Simulation summary

At the r2SCANh level, Ra₂LaBiO₆ (R-3) shows a calculated smallest direct gap of 3.72 eV, a ρ of 8.52 g/cc and an energy above the convex hull of competing phases of -101 meV/atom.
According to HSE06 hybrid DFT, SrCuInS₃ (Cmcm) has a calculated smallest direct gap of 1.64 eV.